{"formula": "Ni3Co7", "sg": "Amm2", "case": "Ni interstitial", "xc": "r²SCAN", "volume occupied by a single inserted Ni atom [Å³]": 17.7, "M_tot(host cell + one Ni atom) − M_tot(host cell) [Bohr magnetons]": 1.05}
{"formula": "IrFe15", "sg": "Pm-3m", "case": "interstitial Ni atom", "xc": "r²SCAN", "volume occupied by a single inserted Ni atom [Å³]": 24.2, "M_tot(host cell + one Ni atom) − M_tot(host cell) [Bohr magnetons]": 1.9}
{"formula": "Hf2B3", "sg": "Cmcm", "case": "interstitial Ni atom", "xc": "r²SCAN", "remark": "with one B atom pushed out of its site", "volume occupied by a single inserted Ni atom [Å³]": 16.4}
{"formula": "Ni31Si12", "sg": "P321", "case": "Ni interstitial", "xc": "r²SCAN", "volume occupied by a single inserted Ni atom [Å³]": 11.2, "M_tot(host cell + one Ni atom) − M_tot(host cell) [Bohr magnetons]": 0.00}
{"formula": "WTa", "sg": "Fd-3m", "case": "interstitial Ni atom", "xc": "r²SCAN", "volume occupied by a single inserted Ni atom [Å³]": 19.2, "M_tot(host cell + one Ni atom) − M_tot(host cell) [Bohr magnetons]": 0.00}
{"formula": "AlTi3C4", "sg": "Pm-3m", "case": "interstitial Ni atom", "xc": "r²SCAN", "volume occupied by a single inserted Ni atom [Å³]": 15.4, "M_tot(host cell + one Ni atom) − M_tot(host cell) [Bohr magnetons]": 0.00}
{"formula": "Fe4DyBaO7", "sg": "P1", "case": "interstitial Ni atom", "xc": "r2SCAN+U", "remark": "4f moments left out", "volume occupied by a single inserted Ni atom [Å³]": 14.5, "M_tot(host cell + one Ni atom) − M_tot(host cell) [Bohr magnetons]": -2}
{"formula": "Mg4Bi2O9", "sg": "P-3c1", "case": "interstitial Ni atom", "xc": "r²SCAN", "volume occupied by a single inserted Ni atom [Å³]": 13.2, "M_tot(host cell + one Ni atom) − M_tot(host cell) [Bohr magnetons]": 3.94}
{"formula": "K2Cs2TeO5", "sg": "P42/mnm", "case": "interstitial Ni atom", "xc": "r²SCAN", "volume occupied by a single inserted Ni atom [Å³]": 45.6, "M_tot(host cell + one Ni atom) − M_tot(host cell) [Bohr magnetons]": 2}
{"formula": "CoLa8BaSi6O26", "sg": "P3", "case": "interstitial Ni atom", "xc": "r²SCAN", "volume occupied by a single inserted Ni atom [Å³]": 22.7, "M_tot(host cell + one Ni atom) − M_tot(host cell) [Bohr magnetons]": 0.75}
{"formula": "RuNiS4", "sg": "P21/c", "case": "Ni interstitial", "xc": "r²SCAN", "volume occupied by a single inserted Ni atom [Å³]": 13.3, "M_tot(host cell + one Ni atom) − M_tot(host cell) [Bohr magnetons]": 0.00}
{"formula": "Ca2GdO3", "sg": "P-3m1", "case": "interstitial Ni", "xc": "r²SCAN", "remark": "with one O atom pushed out of its site", "volume occupied by a single inserted Ni atom [Å³]": 32.8}
{"formula": "CsC2N5", "sg": "C2/c", "case": "interstitial Ni atom", "xc": "r²SCAN", "volume occupied by a single inserted Ni atom [Å³]": 41.1, "M_tot(host cell + one Ni atom) − M_tot(host cell) [Bohr magnetons]": 0.00}
{"formula": "MgHg3Te4", "sg": "P-43m", "case": "interstitial Ni", "xc": "r2SCAN+rVV10", "volume occupied by a single inserted Ni atom [Å³]": 11.3, "M_tot(host cell + one Ni atom) − M_tot(host cell) [Bohr magnetons]": 0.07}
{"formula": "monoclinic cobalt monogermanide", "sg": "C2/m", "case": "interstitial Ni atom", "xc": "r²SCAN", "remark": "with one Co atom pushed out of its site", "volume occupied by a single inserted Ni atom [Å³]": 7.3}